crystal; case; method; remark; energy of the proposed path's top above the separately adsorbed products [eV]; energy of the proposed path's top relative to the gas-phase reactant [eV]
conversion of adsorbed O₃ to adsorbed O₂ plus adsorbed oxygen on Ir(211) covered beforehand by 1.6 hfac per nm²; 1.82 nm² cell, hfac: hexafluoroacetylacetonate; optB88-vdW//rev-vdW-DF2; "the same calculation in rev-vdW-DF2 missed its lab check on clean surfaces' barriers; a stray imaginary mode, so a lower structure may lie near; no saddle was found on the path"; 2.83; -3.62